HfZrO4 (Pmmn), (100) surface, 5.3 Å film / PBE0@PBE / ionization potential (IP): 6.05 eV
ordered W0.5Mo0.5O3 (Pmc2_1, #26), free-standing 2D crystal, 2 layers thick / rVV10 (remark: doubtful) / ionization potential (IP): 7.77 eV
(11-20) 15R-ZnS surface (R3m, #160), t_film = 7.7 Å / PBE / ionization potential (IP): 6.17 eV; vs measured: ZnS (phase not stated): ionisation energy = 7.5 eV
(100) monoclinic NbAlO4 surface, t_film = 11.6 Å / PBE / ionization potential (IP): 7.85 eV